Simulation summary

HSE06 run on CaLaPd5As2 (space group P4/mmm), neutral interstitial palladium (Pd_i), pure-element reservoirs, 36-atom supercell (remark: doubtful: it includes the strain energy of another functional's geometry) finished: defect formation energy = 1.56 eV
r2SCAN+rVV10 run on Sc6O5 (space group C2/m), neutral Sc vacancy (site 1 of 2), 33-atom cell, O-rich finished: defect formation energy = -4.63 eV
SevenNet-l3i5 (machine-learned potential) run on Ca4Sn3GeN8 (space group R-3m), neutral nitrogen vacancy (V_N) (next to 3 Ca and 3 Sn), pure-element reservoirs, 32-atom supercell finished: defect formation energy = 2.17 eV
MACE-MPA-0 (machine-learned potential) run on YSc6InN8 (space group R3m), neutral Sc vacancy (site 4 of 6), 48-atom cell, from the pure elements finished: defect formation energy = 7.63 eV